Simulation summary

Within rev-vdW-DF2, a 2-atom Co cluster on α-cristobalite SiO2(101) with 4.9 Si-H per nm² (lowest form found, unreacted with the surface) (remark: the same calculation in r2SCAN+rVV10 missed its lab check; rests on an intact structure that is metastable against reacting with the surface; a cluster reacted with the surface in this method; the flat form may be barely stable, or a saddle) is found to have a per-atom dissociation energy of the supported cluster into isolated adatoms of 1.55 eV, a detachment energy of one atom to an isolated adatom of 3.10 eV, an excess energy per atom relative to the bulk metal of 3.42 eV and an energy released per atom on forming the adsorbed cluster from free gas-phase atoms (positive if exothermic) of 1.75 eV.

a Si DB backed by three Si atoms near the Si(001)/Al2O3 interface (0.5 Å into the Si from interface 2, the lower (001) face of Si against Al2O3, total charge 0, reaction: Si-H + H′2 → Si-H′ + HH′) was studied in HISS (remark: one path at one site in one model; the same calculation in HSE06 missed its lab check), where its Ea (forward) equals 2.79 eV, its Ea,rev equals 2.70 eV and its energy of reaction (final minus initial state) equals 0.09 eV.

Within RPBE//r2SCAN+rVV10, the etch step (*Sb)2(*SbBr)GaBr → the surface without it + GaBr(g) (GaBr leaving; once the site has reacted with 1 Br2) on clean GaSb(110) (lateral cell area of 1.58 nm²) (remark: not checked against measurements; it's only for a move to another site; the saddle may be that of another motion) is found to have a forward activation energy of 1.33 eV, an ETS − E_products(ads) of 0.89 eV and an overall barrier including desorption (largest rise from any state to a later one) of 1.33 eV.

Within LAK on r2SCAN geometries, a Ga atom (bonded to 4 O at 1.82 to 1.87 Å) (the highest in coupling of 3 such) in amorphous 4:1:1 indium-gallium-zinc oxide (quenched sample no. 5, free of defects) (remark: such values missed their lab check; a learned potential made the glass; the sign means little, as η is near 1) is found to have a ⁷¹Ga quadrupole coupling constant (C_Q) of 11.0 MHz.

Within binary-encounter-Bethe (BEB) theory on G0W0 levels//ωB97X-D3(BJ), gaseous ZrF4(NMe3) (name: tetrafluoro(trimethylamine)zirconium) (remark: not checked against measurements) is found to have a rate coefficient for ionization by electron impact (Maxwell–Boltzmann distribution, k_BT_e = 2 eV) of 1.2e-16 m³/s, a rate coefficient for ionization by electron impact (Maxwell–Boltzmann distribution, k_BT_e = 3 eV) of 1.5e-15 m³/s, a rate coefficient for ionization by electron impact (Maxwell–Boltzmann distribution, k_BT_e = 5 eV) of 1.4e-14 m³/s and a rate coefficient for ionization by electron impact (Maxwell–Boltzmann distribution, k_BT_e = 10 eV) of 9.7e-14 m³/s.

Within r²SCAN, a Ga atom (bonded to 4 O; 2.71 Å from the defect) at an O vacancy holding one H (charge +1; as H on metal; the missing O was bonded to 2 Ga and 1 Zn; nearest metals Ga at 1.8 Å, Zn at 2.1 Å, Ga at 2.7 Å, Ga at 3.6 Å and Ga at 3.6 Å) in a-Ga-Zn-O (cation ratio Ga:Zn = 2:1) (remark: not checked against measurements; a learned potential made the glass; without the cell's charged background, about 0.2 eV higher per unit of positive charge; with the core hole its sign may differ) is found to have a Ga 1s XPS binding energy shift (initial-state approximation) referenced to the mean of all Ga sites in the defect-free film of 0.13 eV and a defect-induced initial-state shift in the Ga 1s binding energy of the same atom of 0.20 eV.

An O atom (bonded to 1 Ga and 2 Zn; 2.95 Å from the defect) at an O vacancy holding two H (charge 0; as two H on metals; the missing O was bonded to 2 Ga and 1 Zn; nearest metals Ga at 1.7 Å, Ga at 2.9 Å, Ga at 3.1 Å, Zn at 3.6 Å and Ga at 3.7 Å) in a-Ga-Zn-O (cation ratio Ga:Zn = 1:1) was studied in r²SCAN (remark: such values missed their lab check; a learned potential made the glass; includes a lasting rearrangement of the glass), where its ¹⁷O QCC (C_Q) equals 5.18 MHz and its EFG asymmetry parameter η equals 0.40.

MgZnO2 (Pmc21) with Sb on 3.12% of the Zn sites (6.6×10²⁰ cm⁻³) (ordered alloy, periodic array of neutral dopants, at the undoped r2SCAN lattice, site symmetry m, no spin-orbit coupling) was studied in TASK on r2SCAN geometries (remark: not checked against measurements; another form is close in energy, and other methods may prefer it), where its change in energy on doping of the lowest level arising from the conduction band edge splitting equals -2.491 eV, its fraction of conduction-band-edge spectral weight in the lowest of the split levels equals 11 %, its doping-induced energy shift of the second level from the bottom of the split CB edge manifold equals 0.134 eV and its spectral weight of the second-lowest level formed by splitting of the conduction band edge Ec equals 87 %.

Within rev-vdW-DF2, CH3C(CH3)NC(CH3)N adsorbed on the Al/Ni-terminated (110) surface of NiAl precovered with Al at 12.8 nm⁻² (simulation cell of 0.94 nm² in the surface plane) is found to have a d(C_ads–Al_surf), shortest of 2.12 Å, a d(N_ads–Al_surf), shortest of 1.93 Å, a longest C–C bond in the adsorbed species of 1.52 Å and a longest C–N bond in the adsorbed species of 1.46 Å.

Within r²SCAN, an O atom (bonded to 2 In and 2 Zn; 3.10 Å from the defect) at an O vacancy holding two H (charge 0; as two H on metals; the missing O was bonded to 2 In and 1 Zn; nearest metals Zn at 2.0 Å, In at 2.2 Å, In at 2.5 Å, Zn at 2.7 Å and In at 3.5 Å) in a-In-Zn-O (cation ratio In:Zn = 5:1) (remark: not checked against measurements; a learned potential made the glass; includes a lasting rearrangement of the glass; with the core hole its sign may differ) is found to have an O 1s XPS binding energy shift (initial-state approximation) referenced to the mean of all O sites in the defect-free film of 0.00 eV and a defect-induced initial-state shift in the O 1s binding energy of the same atom of 0.27 eV.

the gas-phase dissociative electron attachment e⁻ + Y(NHMe)3 → Y(NHMe)2⁻ + NHMe was studied in r2SCAN-D4//ωB97X-D3(BJ) (remark: not checked against measurements), where its reaction threshold energy from thermochemistry at 0 K equals 2.97 eV.

The reaction Ga(C2H5)2* → GaH(C2H5)* + C2H4(g) (β-hydride elimination; the group's β H atom goes to the Ga atom that bore the alkyl) at the two atoms of one dimer (Ge-Ga(C2H5)2 and Ge-H) on otherwise H-covered Si(001)-2×1, with its top layer of Ge (periodic cell with a 2.36 nm² cross section) was studied in rev-vdW-DF2//r2SCAN+rVV10 (remark: not checked against measurements), where its ΔE_rxn (to separated products) equals 1.35 eV, its surface reaction energy before desorption of the gaseous product equals 0.83 eV and its energy change on desorption of the product molecule (adsorbed → gas) equals 0.52 eV.

Hf-substitutional Sc in freestanding ML 1T-HfS2 was studied in HSE06 (remark: a shallow level, mostly set by the cell's size; depends on the cell's size; such values missed their lab check), where its charge-state transition level (0/1−) referenced to the VBM equals 0.26 eV, its charge-state transition level (0/1−) under the CBM equals 1.92 eV and its (0/-1) transition level referenced to vacuum equals -6.80 eV.

adsorbed CH3CH2CH2CH3 → adsorbed CH3CH2CH2CH2 + adsorbed H on η2-CuAl(001) with Al/Cu termination, lattice axes labelled so that b < c < a was studied in r2SCAN+rVV10//rev-vdW-DF2 (remark: the same calculation in rev-vdW-DF2 missed its lab check), where its activation barrier relative to the adsorbed reactant equals 1.44 eV and its transition-state energy relative to the gas-phase reactant equals 1.04 eV.

Within PBEsol, C substituting for Si at the coincidence interface of tetragonal WSi2(110) with Ta-terminated WC-type TaN(0001) (interfacial solute density of one atom per 0.71 nm², 4:9 surface cells in coincidence at 0.2°, TaN side strained by 3.1% and 2.3%) (remark: not checked against measurements; an idealized interface, with no sites tried inside the TaN; the solute relaxes over 1 Å off that site) is found to have an E_seg at the most stable segregation site, relative to a substitutional site in bulk WSi2 (negative if bound) of -2.31 eV.

Within r2SCAN+rVV10, a 6-atom Ta cluster on Rh(111) (lowest form found, unreacted with the surface) (remark: this method missed its lab check; a larger cell may hold a lower, longer shape; the slab's magnetism may be an artefact) is found to have a per-atom dissociation energy of the supported cluster into isolated adatoms of -0.18 eV, an excess energy per atom relative to the bulk metal of 0.40 eV, an energy released per atom on forming the adsorbed cluster from free gas-phase atoms (positive if exothermic) of 7.90 eV, an E_frag (4 + 2 atoms, fragments adsorbed) of 0.28 eV and an E_frag (3 + 3 atoms, fragments adsorbed) of 0.61 eV.